First-principles data

crystal & symmetry & functional & remark & result \\
\hline
α-gallium & - & PBE+D3(BJ) & doubtful & average band velocity magnitude at E$_{F}$ 7.248 10⁵ m/s \\
La-Mg compound La$_{3}$Mg & #221 & DFT (PBE) & doubtful & average band velocity magnitude at E$_{F}$ 3.278 10⁵ m/s \\
CaGe (calcium germanide) & #63 & r2SCAN meta-GGA & doubtful & average band velocity magnitude at E$_{F}$ 4.047 10⁵ m/s \\
Ba-Mg-Tl compound BaMg$_{2}$Tl & #225 & r2SCAN meta-GGA & - & average band velocity magnitude at E$_{F}$ 8.183 10⁵ m/s \\
L12 AuCu$_{3}$ & - & rSCAN & doubtful & average band velocity magnitude at E$_{F}$ 8.815 10⁵ m/s \\
TiS (titanium monosulfide) & #187 & DFT (PBE) & - & average band velocity magnitude at E$_{F}$ 2.517 10⁵ m/s \\
CoNiSnSi & P4mm & DFT (PBEsol) & - & average band velocity magnitude at E$_{F}$ 3.402 10⁵ m/s \\
In (indium) & #194 & PBEsol+D3(BJ) & doubtful & average band velocity magnitude at E$_{F}$ 11.05 10⁵ m/s \\
InGaNSb & R3m & vdW-DF-C09 & doubtful & average band velocity magnitude at E$_{F}$ 4.579 10⁵ m/s \\
anti-CdI2-type tantalum hemicarbide & - & DFT (PBEsol) & doubtful & average band velocity magnitude at E$_{F}$ 4.029 10⁵ m/s \\
Heusler MnCo2Sb & Fm-3m & DFT-LDA & - & average band velocity magnitude at E$_{F}$ 4.186 10⁵ m/s; highest spin moment of any atom 3.656 μ_B \\
PtCoOSe & #160 & DFT (PBEsol) & - & average band velocity magnitude at E$_{F}$ 3.299 10⁵ m/s \\
Ca3Sr & Pm-3m & r2SCAN+D4 & doubtful & average band velocity magnitude at E$_{F}$ 3.502 10⁵ m/s \\
Janus PtSSe & P3m1 & DFT (PBEsol) & - & average band velocity magnitude at E$_{F}$ 4.107 10⁵ m/s \\
Se (selenium) & #55 & r2SCAN+D4 & doubtful & average band velocity magnitude at E$_{F}$ 11.23 10⁵ m/s \\
L1₁-ordered PtCu & - & DFT (PBE) & - & average band velocity magnitude at E$_{F}$ 7.323 10⁵ m/s \\